a PtSi (100) contact to As₂SO₆ (001) was studied in r2SCAN+rVV10 with HSE06 band edges (remark: this method failed a lab check: a barrier's change between two metals on one substrate), where its electron barrier equals 2.10 eV and its hole barrier equals 3.62 eV.